| Formula | Space group | System | Theory | Result |
|---|---|---|---|---|
| Cd3SnSe4 | I-42m | - | HISS | calculated E_gap 1.8 eV |
| CuInGe2O6 | R3 | Pb-for-Cu substitution (PbCu), site fraction 1/4 | DFT-r2SCAN | ΔE_sub 0.7 eV |